First-principles data

Q: What does PBE give for MnNiAgGa (110) in P4mm (film thickness 4.0 Å)?
A: The average nearest-neighbor distance is 2.530 Å, the film thickness measured between the outermost atomic centers is 2.722 Å and the shortest nearest-neighbor distance is 2.389 Å.

Q: What does r2SCAN give for the (110) surface of rock-salt NaF in Fm-3m (11.3 Å film)?
A: The average nearest-neighbor distance is 2.253 Å, the film thickness measured between the outermost atomic centers is 9.664 Å and the shortest nearest-neighbor distance is 2.222 Å.

Task: estimate the PBEsol result for HfTa2C3 (001) in I4/mmm (film thickness 6.7 Å).
Answer: average nearest-neighbor distance 2.177 Å, film thickness measured between the outermost atomic centers 4.629 Å and shortest nearest-neighbor distance 2.101 Å

Task: estimate the PBEsol result for InGaAlN3 (010) in Cm (film thickness 9.8 Å).
Answer: average nearest-neighbor distance 1.911 Å, film thickness measured between the outermost atomic centers 8.243 Å and shortest nearest-neighbor distance 1.806 Å

Q: What does PBEsol give for a thin (100)-oriented layer of ordered Zr0.5Ti0.5Si (about 7 Å thick, orientation given in the ordered crystal's axes, with cobalt in place of the outermost titanium)?
A: The average nearest-neighbor distance is 2.442 Å, the thickness excluding van der Waals radii is 5.727 Å and the distance from a substituted site to the nearest host atom in the film is 2.247 Å.

Task: estimate the PBE result for W2MoSi6 (100) in Fmmm (film thickness 9.1 Å).
Answer: average nearest-neighbor distance 2.537 Å, film thickness measured between the outermost atomic centers 6.923 Å and shortest nearest-neighbor distance 2.512 Å

Task: estimate the PBEsol result for Te2Se (100) in C2 (film thickness 10.8 Å).
Answer: average nearest-neighbor distance 2.646 Å, film thickness measured between the outermost atomic centers 9.191 Å and shortest nearest-neighbor distance 2.590 Å

Q: What does PBE give for AuCuGe2 (10-10) in P-3m1 (film thickness 13.7 Å)?
A: The average nearest-neighbor distance is 2.541 Å, the film thickness measured between the outermost atomic centers is 12.24 Å and the shortest nearest-neighbor distance is 2.447 Å.

Task: estimate the PBE+D3(BJ) result for a sheet of YNbSe4 in P2/m (1 layer).
Answer: average nearest-neighbor distance 2.634 Å, thickness excluding van der Waals radii 3.254 Å, lattice constant a 3.692 Å and b lattice parameter 6.680 Å

Task: estimate the PBEsol result for In2AlN3 (100) in Cmc2_1 (film thickness 15.3 Å).
Answer: average nearest-neighbor distance 1.971 Å, film thickness measured between the outermost atomic centers 13.38 Å and shortest nearest-neighbor distance 1.878 Å

Task: estimate the PBEsol result for TaMoCN (11-20) in P3m1 (film thickness 4.4 Å).
Answer: average nearest-neighbor distance 2.087 Å, film thickness measured between the outermost atomic centers 2.806 Å and shortest nearest-neighbor distance 2.062 Å

Task: estimate the PBE result for LuF3 (0001) in P-3c1 (film thickness 6.8 Å).
Answer: average nearest-neighbor distance 2.269 Å, film thickness measured between the outermost atomic centers 5.780 Å and shortest nearest-neighbor distance 2.218 Å